Calculated properties

PBEsol ΔSCF on r2SCAN+rVV10 geometries predicts that a Si atom (in C2H8NOSi; bonded to H, O and N, and to O of the surface) of the adsorbed product of the step O-SiH(NMe2)2* + H2O → O-SiH(NMe2)(OH)* + HNMe2 (earlier: SiH(NMe2)3 binds at O-H and loses NMe2 as HNMe2) on low-cristobalite SiO2 (101) facet terminated by single silanols at 4.9/nm² (θ = 0.61 nm⁻²) (remark: not checked against measurements; the product may have lower forms) has a core-level Si 2p3/2 binding-energy shift (relative to Si bonded to H and 3 N in gaseous SiH(NMe2)3) of 1.34 eV.